Simulation summary

At the r2SCAN+rVV10 level, Li2MnBr4 [Cmmm] shows a largest local magnetic moment (spin contribution) of 4.603 μ_B.
According to HSE06, a slab model of the (001) surface of Sr2NF (thickness t ≈ 13 Å) has a calculated E_gap of 1.68 eV.
At the r²SCAN level, vanadium-site Ti (site 1 of 2) in Ta2NbV2N5 [P3m1] (1 of 8 replaced) shows an electronic density of states near the Fermi level (within about 0.4 eV) of 0.244 states/eV per atom.
According to HSE06, Si-site Nb in thortveitite-type In2Si2O7 (doped with 25% niobium) (remark: doubtful: differences from other cells or methods may come from unequal k-meshes, smearings or other settings) has a largest local magnetic moment (spin contribution) of 0.490 μ_B.
At the r2SCAN+SOC level, Hf-site Zr (site 2 of 3) in Hf3Ta2NbC6 [P3m1] (1 of 9 replaced) shows a substitution energy of 0.18 eV.
According to r²SCAN, the (11-20) surface of InSbTe2 [R3m] (8.6 Å film) has a CBM depth below vacuum of 3.81 eV.
At the r²SCAN level, S substituting for O in Ca4PdO6 [R-3c] (1 in 24) shows a substitution energy of 2.81 eV.
At the LDA level, As-site Sn (site 1 of 5) in ordered Ga0.6Al0.4As [Cm] (1 of 15 replaced) shows a calculated E_LUMO − E_HOMO of 0.000 eV.
At the HSE06 level, a neutral H interstitial defect in Mn3FeNi12 [Cmmm] (32 atoms per supercell) shows an electronic density of states near the Fermi level (within about 0.4 eV) of 0.188 states/eV per atom, a spin polarisation of the electronic states near the Fermi level of -0.04 %, a total spin magnetic moment of the cell of 46.1 μ_B and a largest local magnetic moment (spin contribution) of 3.884 μ_B.
According to PBEsol, ordered ScP0.2As0.8 [Immm] has an electronic density of states near the Fermi level (within about 0.4 eV) of 0.156 states/eV per atom.
According to PBEsol, Pb4Sn2Mg2Te3S5 [P1] has an average volume per atom of 27.0 Å3/atom.
According to r²SCAN, a slab model of the (10-11) surface of RhPt (approximately 9 Å thick, {533} in cubic notation, with silver replacing the outermost platinum) has an E_vac − E_F of 4.72 eV.
At the HSE06 level, Al-site Zn (site 1 of 2) in Ba2AlTaO6 [R-3m] (1 of 4 replaced) (remark: doubtful: it includes the strain energy of another functional's geometry) shows a substitution energy of 6.41 eV.
At the HISS level, a Ti2RuNi2Al5(1 0 1) slab [P4/mmm] (film thickness 11.4 Å) shows an electronic density of states near the Fermi level (within about 0.2 eV) of 0.350 states/eV per atom.
At the N12 level, Fe-site Pt in Sc3FeC3 [Cmcm] (1 of 4 replaced) (remark: doubtful: it includes the strain energy of another functional's geometry) shows a substitution energy of 0.29 eV.
According to RS-DDH, Cl-site F in K2MnCl6 [Fm-3m] (1 of 24 replaced) (remark: doubtful) has a calculated max. energy gap near E_F of 2.662 eV.